Simulation summary

* ZrTi5C6 (space group C2/m): DFT-r2SCAN ⟨q<sub>Bader</sub>⟩(Zr) 1.98 e, ⟨q<sub>Bader</sub>⟩(Ti) 1.79 e, ⟨q<sub>Bader</sub>⟩(C) -1.82 e
* LaZn2Al5 (space group Immm): DFT-r2SCAN lightness in the CIE L*a*b* color space 85, CIELAB a* 0.00, CIE 1976 b* coordinate -2, chroma C* 2
* Remeika phase Ca<sub>3</sub>Co<sub>4</sub>Sn<sub>13</sub>: DFT-r2SCAN ⟨q<sub>Bader</sub>⟩(Ca) 1.36 e, ⟨q<sub>Bader</sub>⟩(Co) -0.58 e, ⟨q<sub>Bader</sub>⟩(Sn) -0.14 e
* Ba2Ru2P2N (space group C2/m): DFT-r2SCAN C<sub>44</sub> 51.2 GPa, C<sub>55</sub> 41.9 GPa, C<sub>66</sub> 49.6 GPa, C<sub>15</sub> -5.3 GPa, C<sub>25</sub> 12.9 GPa, C<sub>35</sub> -6.2 GPa
* CsKCaI<sub>4</sub> (space group I4mm): r2SCAN+rVV10 m*<sub>DOS</sub> (electrons) 1.4 mₑ, effective density of states for electrons at room temperature 4.1e+19 per cm³, spacing of the two lowest CBs 0.19 eV, effective mass of a hole (m*<sub>h</sub>) 2.3 mₑ, m<sub>h</sub>* (DOS) 3.6 mₑ, effective density of states in the valence band at room temperature 1.7e+20 per cm³
* Sc<sub>3</sub>PdAl<sub>12</sub> (space group P4/mmm): DFT-r2SCAN partial DOS of Sc 3d states at E<sub>F</sub> per eV and Sc atom 0.51, partial DOS of Pd 4d states at E<sub>F</sub> per eV and Pd atom 0.17, partial DOS of Al 3p states at E<sub>F</sub> per eV and Al atom 0.16
* RaPr<sub>2</sub>PdO<sub>5</sub> (space group P4/mbm): DFT-r2SCAN (remark: 4f levels left out) computed smallest direct gap 2.68 eV, computed E<sub>g</sub> (with SOC) 2.60 eV, computed min. direct gap (incl. SOC) 2.65 eV
* cubic Cu<sub>3</sub>B<sub>7</sub>O<sub>13</sub>Br: r2SCAN+U Curie–Weiss temperature -19 K